DFT results

formula	symmetry	case	theory	remark	result
Ba2ZrNbO6	P4/mmm	neutral Nb(i) defect, 30-atom simulation cell	PW91	doubtful	D(E) averaged from about 0.4 eV below to about 0.4 eV above E_F 0.255 states/eV per atom
D023 ZrAl3	I4/mmm	neutral Zr vacancy, 40-atom cell	r2SCAN	-	D(E) averaged from about 0.4 eV below to about 0.4 eV above E_F 0.270 states/eV per atom
Ti2PdZn	P4mm	-	PBE	-	D(E) averaged from about 0.4 eV below to about 0.4 eV above E_F 0.698 states/eV per atom
La2PdPt3Ga3Al3	P3m1	-	PBEsol	-	D(E) averaged from about 0.4 eV below to about 0.4 eV above E_F 0.420 states/eV per atom; mixing energy relative to La2Pd4Ga3Al3 and La2Pt4Ga3Al3 in the P6/mmm structure -3.545 meV/atom
Zr2CN	R-3m	Nb(Zr) defect, 1 out of 14	PBEsol	-	D(E) averaged from about 0.4 eV below to about 0.4 eV above E_F 0.261 states/eV per atom
ZrTiN2	R-3m	neutral Zr(Ti) defect, 28-atom simulation cell	LDA	-	D(E) averaged from about 0.4 eV below to about 0.4 eV above E_F 0.373 states/eV per atom
tantalum(IV) selenide	P63/mmc	Bi(Ta) defect, 1 out of 8	PBE	doubtful	D(E) averaged from about 0.4 eV below to about 0.4 eV above E_F 0.557 states/eV per atom
HfMoCN	P3m1	neutral N(C) defect, 36-atom simulation cell	r2SCAN	-	D(E) averaged from about 0.4 eV below to about 0.4 eV above E_F 0.362 states/eV per atom
Ge3Si2C	P3m1	Al(Ge) defect (next to 3 Ge and 1 Si), 1 out of 12	PBEsol+D3(BJ)	-	D(E) averaged from about 0.4 eV below to about 0.4 eV above E_F 0.124 states/eV per atom
CoNiSi2As2	R3m	-	r2SCAN+rVV10	-	D(E) averaged from about 0.4 eV below to about 0.4 eV above E_F 0.427 states/eV per atom
Ti2TaNi2PdGe3	Amm2	-	LDA	-	D(E) averaged from about 0.4 eV below to about 0.4 eV above E_F 0.641 states/eV per atom
LiOs2AgO6	R32	C substituting for O (next to 1 Li and 2 Os), 1 in 24	PBEsol	-	D(E) averaged from about 0.4 eV below to about 0.4 eV above E_F 0.549 states/eV per atom
BaCaCd4Sb4	P2/m	Ga(Cd) defect (7-fold site), 25% Ga-doped	RPBE	-	D(E) averaged from about 0.4 eV below to about 0.4 eV above E_F 0.181 states/eV per atom
PtSTe	P-3m1	neutral Pt vacancy (next to 6 Te), 24-atom cell	r2SCAN	-	D(E) averaged from about 0.4 eV below to about 0.4 eV above E_F 0.236 states/eV per atom
Al3Ir	P63/mmc	Cu(Al) defect, 1 out of 36	PBE	-	D(E) averaged from about 0.4 eV below to about 0.4 eV above E_F 0.302 states/eV per atom
VFe2Sn	Fm-3m	-	r2SCAN	not the ground state; doubtful	D(E) averaged from about 0.4 eV below to about 0.4 eV above E_F 0.843 states/eV per atom; spin polarisation near the Fermi level -37.57 %; maximum atom-resolved spin moment 2.104 Bohr magnetons